## S_Si at the (101) twin boundary in C54 TiSi₂, one solute atom per 0.80 nm², Miller indices for the setting with short a, intermediate b and long c
GGA-PBEsol results
remark: not checked against measurements
ΔE_seg for the lowest-energy segregation site, bulk TiSi₂ substitutional reference (negative = attractive): 0.15 eV